r2SCAN+U run on MnZr(BO3)2 (space group R-3) finished: bulk modulus divided by modulus of rigidity = 2.19, longitudinal elastic wave velocity (vl) = 7.49 km s⁻¹, transverse elastic wave velocity vt = 3.99 km s⁻¹, average sound velocity = 4.46 km s⁻¹, Debye characteristic temperature = 608 K, minimum lattice thermal conductivity = 1.8 W/(m K)
r2SCAN+rVV10 run on AlZnLa₃Se₇ (space group P6₃, no. 173) finished: volume = 25.9 Å³/atom
DFT-r2SCAN run on Ti₂SbP (space group P6₃/mmc, no. 194) finished: reflectance trough wavelength = 550 nm, dip reflectance = 42 %
DFT-r2SCAN run on YRu2GeP (space group I4mm) finished: mean atoms-in-molecules (AIM) charge on Y = 1.77 e, mean atoms-in-molecules (AIM) charge on Ru = -0.52 e, mean atoms-in-molecules (AIM) charge on Ge = -0.14 e, mean atoms-in-molecules (AIM) charge on P = -0.60 e
DFT-r2SCAN run on Ta2Ni7 (space group C2/m) finished: elastic stiffness constant C46 = 11.1 GPa
DFT-r2SCAN run on NaEu3(SO4)4 (space group Pm) finished: formation energy = -2.27 eV atom⁻¹
r2SCAN+rVV10 run on SrGeS₃ (space group C2/m, no. 12) finished: Ge–S nearest-neighbor distance = 2.16 Å, Sr–S nearest-neighbor distance = 3.07 Å
DFT-r2SCAN run on HfZrIrPd (space group F-43m) finished: mean atoms-in-molecules (AIM) charge on Hf = 1.67 e, mean atoms-in-molecules (AIM) charge on Zr = 1.66 e, mean atoms-in-molecules (AIM) charge on Ir = -2.14 e, mean atoms-in-molecules (AIM) charge on Pd = -1.19 e
DFT-r2SCAN run on PtThSi (space group I4₁md, no. 109) finished: mean Bader atomic volume of thorium = 21.8 Å3, mean Bader atomic volume of platinum = 25.6 Å3, mean Bader atomic volume of silicon = 16.8 Å3
r2SCAN+rVV10 run on Bi₂Mg₂Ba (space group Fddd, no. 70) finished: mean atoms-in-molecules (AIM) charge on Ba = 1.35 e, mean atoms-in-molecules (AIM) charge on Mg = 1.50 e, mean atoms-in-molecules (AIM) charge on Bi = -2.18 e
DFT-HSE06 run on NpLa₂TlO₈ (space group P2/m, no. 10) finished: calculated smallest direct gap = 2.88 eV, calculated band gap with SOC = 2.42 eV, calculated lowest direct bandgap including spin-orbit interaction = 2.60 eV
r2SCAN+U run on pyrochlore Mn₂Tm₂O₇ finished: effective valence band density of states (300 K) = 2.1e+20 cm⁻³, energy separation to the next valence band of the same spin = 0.00 eV, absolute energy difference between the majority- and minority-spin VBMs = 0.02 eV